{"compound": "AgHg2BS4", "space_group": "Pmn21", "system": "(110) surface, ending in BS over S", "method": "DFT (r2SCAN)", "outward displacement of the outermost S atoms relative to the slab centre [angstrom]": 0.07, "outward displacement of the outermost B atoms relative to the slab centre [angstrom]": -0.63}
{"compound": "Sc₄AsSe₄ (110) surface", "space_group": "I4/m", "system": "outermost layer a half layer of As, subsurface Sc", "method": "DFT (r2SCAN)", "outward displacement of the outermost As atoms relative to the slab centre [angstrom]": 0.01}